Simulation summary

crystal & system & functional & remark & result \\
\hline
CN* on CH-precovered Ru(0001), 7.9 CH nm⁻² & 1.02 nm² of surface per periodic cell & r2SCAN+rVV10//rev-vdW-DF2 & the same calculation in rev-vdW-DF2 missed its lab check on clean surfaces; the layer has a lower arrangement that the search missed & formation energy taking CH$_4$(g), NH$_3$(g) and H$_2$(g) as reference states 2.10 eV; ΔΔE_ads vs. clean surface (positive = weaker binding) 0.29 eV \\
star-C4 adsorbed on Mo(321) & star-C4: three bare carbon atoms around a fourth & RPBE//rev-vdW-DF2 & the same calculation in rev-vdW-DF2 missed its lab check & formation energy referenced to gas-phase CH$_4$ and H$_2$ 6.74 eV \\
interstitial F in amorphous InGaZnO4 of low density (4.75 g/cm³) & at a site where it rests at charge -1 as a fluoride ion, with F bonded to Zn at 2.02 Å, In at 2.17 Å, Fermi level at the conduction band minimum, against ½F2 & DD-PBE0 & a learned potential made the glass; not checked against measurements; one site in one model & formation energy in charge state -1 -4.37 eV \\